DFT results

[HSE06] Li2ThGeSe2S2 in P2/m: density = 5.043 g/cm³, mean distance to the nearest neighbour = 2.732 Å, lattice constant a = 6.634 Å, lattice constant b = 4.089 Å, lattice constant c = 6.940 Å, β of the conventional cell = 109.0 °
[HSE06] monoclinic IrNa4O4 in C2/m: mean electron effective mass = 1.74 electron masses
[PBEsol] triclinic V2Li2Se5S in P1 (remark: doubtful: it relaxed to a cell whose proportions differ from the given one's by over 8%): formation energy = -0.60 eV per atom
[PBEsol] orthorhombic Fe2Sr3O5 in Immm, under an applied pressure of 4 GPa (remark: doubtful): volume = 13.0 Å³ per atom
[PET-MAD-S 1.6 (machine-learned potential)] tetragonal AlGa2ZnBa in I-4m2, +2% [001] uniaxial strain: lowest optical phonon at the zone centre (negative if imaginary) = 65.26 cm⁻¹
[r2SCAN] orthorhombic Sn2InPtBa in Imm2: lattice constant a = 4.814 Å, lattice constant b = 4.955 Å, lattice constant c = 11.36 Å, density = 8.389 g/cm³, mean distance to the nearest neighbour = 2.850 Å
[PET-MAD-S 1.6 (machine-learned potential)] trigonal In5ScN6 in P3m1: formation energy = -0.42 eV per atom
[PBEsol on HSE06 bands+SOC] hexagonal SiGe in P-6m2, (0001) in-plane biaxial strain of +1%: electron mobility at 300 K (mean over directions) = 232.5 cm²/(V s), electron mobility at 300 K (in the strained plane, on average) = 299.0 cm²/(V s), electron mobility at 300 K (normal to the strained plane) = 99.67 cm²/(V s), hole mobility at 300 K (normal to the strained plane) = 1707 cm²/(V s)